According to r²SCAN, CoIrZnGa [F-43m] has a volume of 13 Å³ per atom.

At the r²SCAN+rVV10 level, Cs2NpS2Cl2 [I4/mmm] shows a volume of 34 Å³ per atom.

At the r²SCAN level, PrO [Fm-3m] shows a volume of 16 Å³ per atom.

According to r²SCAN, Nb3O7F [Cmmm] has a volume of 12 Å³ per atom.

At the r²SCAN+rVV10 level, La2GaSb4 [P-4m2] shows a volume of 29 Å³ per atom.

According to r²SCAN, LaRh2O5 [Pnma] has a volume of 12 Å³ per atom.

According to r²SCAN, Sc13Al2 [P-1] has a volume of 24 Å³ per atom.

According to r²SCAN, Zr3AgO [Cmcm] has a volume of 18 Å³ per atom.